| Crystal | Symmetry | Case | Theory | Remark | Result |
|---|---|---|---|---|---|
| gaseous SeHBr | - | name: bromohydridoselenium | binary-encounter-Bethe (BEB) theory on Hartree-Fock orbitals with an ωB97M-V threshold | not checked against measurements | total electron-impact ionization cross section Q_ion(10 eV) 0.145 Å²; total electron-impact ionization cross section Q_ion(12 eV) 0.659 Å²; total electron-impact ionization cross section Q_ion(15 eV) 2.01 Å²; total electron-impact ionization cross section Q_ion(20 eV) 4.29 Å²; total electron-impact ionization cross section Q_ion(30 eV) 6.85 Å²; total electron-impact ionization cross section Q_ion(50 eV) 8.51 Å² |
| the reaction cyclo[CH2CH2CH2CH2CH]* → cyclo[CH2CH2CH2CHCH]* + H* on N-terminated ε-TaN(10-11) | - | - | RPBE//rev-vdW-DF2 | - | activation barrier relative to the adsorbed reactant 0.19 eV |
| neutral complex [MgCl(OH)(H₂O)₄] in water | - | octahedral, singlet | B3LYP-D4/C-PCM with no outer waters | - | distance from the most positive H to its bonded O atom 0.970 Å; zero-point vibrational energy 286.6 kJ/mol; magnesium coordination number (CN) 6 |
| Cl adatom layer on the (211) face of rhodium | - | 1.07 nm² cell | r2SCAN+rVV10//rev-vdW-DF2 | the slab's lower magnetic state isn't used | mean reaction energy per adsorbate for forming the adlayer from Cl₂(g), at 0.9 nm⁻² -2.74 eV; mean reaction energy per adsorbate for forming the adlayer from Cl₂(g), at 3.7 nm⁻² -2.59 eV; mean reaction energy per adsorbate for forming the adlayer from Cl₂(g), at 5.6 nm⁻² -2.46 eV; mean reaction energy per adsorbate for forming the adlayer from Cl₂(g), at 7.5 nm⁻² -2.32 eV; mean reaction energy per adsorbate for forming the adlayer from Cl₂(g), at 9.4 nm⁻² -2.06 eV |
| hydrogenated amorphous silicon nitride (SiN:H) with 20% H (modelled as Si44N62H26) | - | reaction Si-N + H2 → Si-H + H-N of one molecule with one Si-N bond, mean over 3 typical bonds | r2SCAN on r2SCAN+rVV10 geometries | barely checked against measurements; the glass is a bond-switching model; probably about 0.2 eV too low, to judge by coupled cluster on molecules; at some sites the attacked bond doesn't fully break | saddle-point energy (isolated molecule + pristine glass taken as zero) 2.61 eV; activation energy relative to the molecule's lowest-energy state next to the bond 2.32 eV |
| gas-phase reaction ScCp2(NH2) → ScCp2 + NH2 | - | - | a collision-limit estimate on r2SCAN-D4//PBE0-D3(BJ) | not checked against measurements | upper-limit estimate of log10(k∞ / s⁻¹) at T = 200 °C -23.2; upper-limit estimate of log10(k∞ / s⁻¹) at T = 300 °C -15.9; upper-limit estimate of log10(k∞ / s⁻¹) at T = 400 °C -10.9 |
| corundum (Al₂O₃) | - | Gaᵢ, in the lowest form on its migration path | DFT-HSE06 | a rival form or path lies close; not checked against measurements | relaxation volume in charge state +1 with the Fermi level at the valence band maximum 22.6 Å3; trace of the relaxation volume tensor for q = +1, EF at the CBM 30.8 Å3 |
| Al₂Ca | Fd3̄m, cubic | off-center Cl on the Al site | PBEsol + defect scattering theory | not checked against measurements | residual resistivity per atomic percent in the dilute limit 18.7 μΩ cm per at.% |
| reaction Ir(CH2CHCHCH2)(Cp)* → Ir(CH2CHCHCH2)* + (Cp)* on Ir(211) | - | - | harmonic transition-state theory on RPBE//rev-vdW-DF2 | the saddle has no imaginary mode on a rigid slab; the barrier may be far too high, as the path may not begin at the reactant's lowest pose; DFT didn't follow the whole path | log10 of the forward rate constant in s⁻¹ at 200 °C 6.5; log10 of the forward rate constant in s⁻¹ at 300 °C 7.6; log10 of the forward rate constant in s⁻¹ at 400 °C 8.4; lg(k_rev/s⁻¹) at 300 °C, site-normalised, unit coverages -11.3; log10 of the reaction probability per gas-surface collision at 300 °C 0.0 |
| am-HfO₂ with 6.7 F per nm² of surface | - | reaction Hf(acac)2* + F* + Hacac(g) → Hf(acac)3* + HF(g) at a top Hf atom (originally bonded to 5 F and 1 O), 1.19 nm² cell | HSE06-D3(BJ)//r2SCAN+rVV10 | not checked against measurements; a state may be metastable; crowded by its periodic images; one patch of a glass that a learned potential made; the surface is metastable, as it has a lower form | ΔE_rxn for the ligand-uptake step -0.26 eV |
| atomic O adsorbed on Al-terminated γ-TiAl(110) | - | 1.37 nm² cell | rev-vdW-DF2 | not checked against measurements; the surface itself rearranges; lies above a mixture of thinner and denser layers in rev-vdW-DF2 | mean reaction energy per adsorbate for forming the adlayer from O₂(g), at 6.6 nm⁻² -4.50 eV; mean reaction energy per adsorbate for forming the adlayer from O₂(g), at 8.8 nm⁻² -4.54 eV; mean reaction energy per adsorbate for forming the adlayer from O₂(g), at 11.0 nm⁻² -4.57 eV; mean reaction energy per adsorbate for forming the adlayer from O₂(g), at 13.1 nm⁻² -4.60 eV; mean reaction energy per adsorbate for forming the adlayer from O₂(g), at 15.3 nm⁻² -4.60 eV; mean reaction energy per adsorbate for forming the adlayer from O₂(g), at 17.5 nm⁻² -4.62 eV |
| B2 RuAl | Pm-3m | W on Ru's site | DFT-PBEsol | not checked against measurements | one third of the trace of the isotropic elastic dipole tensor, Tr(P)/3 (positive if the defect expands the lattice) 5.8 eV |
| amorphous InGaZnO4 (cooled at 270 K/ps) | - | In atom (neighbours O at 2.04, 2.08, 2.08 and 2.09 Å; nearest metal In at 3.12 Å; 2.55 Å from the defect) at interstitial H (charge +1; as a hydroxyl; nearest metals Zn at 2.4 Å, In at 2.6 Å, Ga at 2.6 Å, In at 2.8 Å and In at 2.9 Å) | DFT-r2SCAN | not checked against measurements; a learned potential made the glass; without the cell's charged background, about 0.2 eV higher per unit of positive charge; with the core hole its sign may differ | initial-state In 1s core-level binding energy shift relative to the In average in the defect-free film 0.53 eV; In 1s binding energy shift without final-state effects, relative to the same atom in the absence of the defect 0.51 eV |
| surface decomposition of SiClOCH(CH₃)₂* to SiOCH(CH₃)₂* + Cl* on the Si termination of TiSi₂(111) in the C54 phase | - | - | optB88-vdW//rev-vdW-DF2 | the same calculation in rev-vdW-DF2 missed its lab check | activation barrier relative to the adsorbed reactant 0.65 eV |
| the gas-phase ligand exchange Mo((CH3)3CN)2(N(CH3)2)2 + Si2H6 → MoH((CH3)3CN)2(N(CH3)2) + CH3N(CH3)SiH2SiH3 | - | - | transition-state theory with Eckart tunneling on ωB97M-V//ωB97X-D3(BJ) | not checked against measurements | log10 P_rxn (per collision, T = 100 °C, high-pressure limit) -13.6; log10 P_rxn (per collision, T = 200 °C, high-pressure limit) -12.3; log10 P_rxn (per collision, T = 300 °C, high-pressure limit) -11.4; log10 P_rxn (per collision, T = 400 °C, high-pressure limit) -10.8 |
| cubic Y2O3 | Ia-3 | Al on Y's site next to Si on Y's site, charge -1, C1 symmetry, atom: the defect's Al, with 4 O as neighbours | DFT-r2SCAN | the structure may be metastable in r2SCAN | on-site IFC along the stiffest principal axis (rest of the lattice fixed) 23.6 eV/Å²; middle eigenvalue of the on-site force-constant matrix with all other atoms held fixed 19.7 eV/Å²; lowest eigenvalue of the single-atom Hessian (all other atoms frozen) 16.7 eV/Å² |